Calculated properties

Task: estimate the r²SCAN result for TlPF₆ (R3̄m, No. 166) (biaxially strained by +0.8% in the (0001) plane).
Answer: lowest optical phonon at the zone centre (negative if imaginary) -37.14 cm⁻¹, mean electronic relative permittivity 2.207, long-wavelength refractive index (mean over directions) 1.486 and birefringence (extraordinary less ordinary index) 0.032

Task: estimate the r²SCAN result for YCoF6 (R-3) (remark: doubtful: the run may have ended in a false, metastable or unconverged electronic or spin state).
Answer: lowest optical phonon at the zone centre (negative if imaginary) -740.3 cm⁻¹